Calculated properties

Compound; System; Functional; Spin-up minus spin-down electron count in the atom's Voronoi cell [electrons]
monoclinic HfO₂; Oᵢ-Ti_Hf associate, charge +1, spin 1/2, about C1 symmetry, nucleus: Hf with 8 O at 2.04 to 2.75 Å, 2.75 Å from the atom with the most spin; r²SCAN on HSE06 geometries; -0.002